DFT results

formula; symmetry; system; method; result
Al2Mn3B2(0 1 0) slab; No. 65; a half-occupied layer of Al termination above Mn; r²SCAN; E_vac − E_F 4.04 eV
Bi4Rh7S4; No. 12; -; r²SCAN; calculated E_g^SOC 0.00 eV